DFT results

| Formula | Symmetry | System | Functional | Remark | Result |
|---|---|---|---|---|---|
| Ru3WO8 | Immm | - | HSE12 | - | volume 10.6 Å³ per atom |
| Ta4GeSn3 | P-43m | - | r2SCAN+rVV10 | - | volume 28.9 Å³ per atom |
| ZnGaNO | Pmc2_1 | - | HSE06 hybrid DFT | - | computed band gap 2.65 eV |
| Mg4Au4Cd3Ga | P-43m | - | r2SCAN meta-GGA | - | formation energy -0.36 eV per atom |
| Zn4SSe2Te | Cm | - | DFT (PBEsol) | doubtful | mean electronic relative permittivity 7.614; long-wavelength refractive index (mean over directions) 2.759 |
| TiNbGaAl | Pmmm | +2% biaxial strain in the (100) plane | vdW-DF3-opt2 | - | density of states within about 0.2 eV of the Fermi level 0.516 states/eV per atom; mean Fermi velocity 5.139 10⁵ m/s; energy relative to the unstrained cell 4.153 meV/atom; mean in-plane stress, positive in tension 2.392 GPa |
| Co2Sn3Pb | Fmm2 | at 4 GPa | r2SCAN meta-GGA | - | lattice constant a 5.427 Å; lattice constant b 8.979 Å; lattice constant c 8.882 Å; density 10.46 g/cm³; mean distance to the nearest neighbour 2.695 Å; shortest distance from Pb to its first shell of neighbours 2.749 Å |
| FrKBr2 | R-3m | - | AM05 | - | lowest optical phonon at the zone centre (negative if imaginary) 46.44 cm⁻¹ |